First-principles data

AgSb (space group Cmcm) by r2SCAN+rVV10 => bulk modulus 73 GPa
intermetallic TaNb₆Al (space group Pm3̄) by DFT-r2SCAN => bulk modulus 175 GPa
Rb3AgS2 (space group R-3c) by r2SCAN+rVV10 => bulk modulus 21 GPa
intermetallic BaY₂Zn₆ (space group P6/mmm) by DFT-r2SCAN => bulk modulus 55 GPa
intermetallic Hf₂Ti₃In₂ (space group C2/m) by DFT-r2SCAN => bulk modulus 101 GPa
intermetallic V₅Zn₂ (space group I4/mmm) by DFT-r2SCAN => bulk modulus 131 GPa
intermetallic YCu₄Zn₈ (space group I4/mmm) by DFT-r2SCAN => bulk modulus 111 GPa
K₃NaRu₂O₈ (potassium sodium ruthenium oxide) (space group C2/c) by DFT-r2SCAN => bulk modulus 30 GPa